DFT results

DFT-HSE06 predicts that tetragonal GaGe6As (space group I-42m) has an E_form of -0.02 eV/atom. DFT-r2SCAN predicts that rhombohedral Ba7Bi8O24 (space group R32) has an E_form of -1.87 eV/atom. DFT-r2SCAN predicts that antiperovskite Y3AlC has an E_form of -0.53 eV/atom. r2SCAN+U predicts that monoclinic SrThV2O6 (space group P21/m) has an E_form of -3.21 eV/atom. DFT-PBEsol gives Ti3Re6Al (space group Amm2) an E_form of -0.35 eV/atom. DFT-PBEsol gives orthorhombic ScNb2GeC (space group Cmcm) an E_form of -0.67 eV/atom. r2SCAN+D4 gives rhombohedral CuBS (space group R3m) an E_form of 0.08 eV/atom. DFT-PBEsol gives tetragonal Pd4CuH4 (space group I4/m) an E_form of -0.13 eV/atom.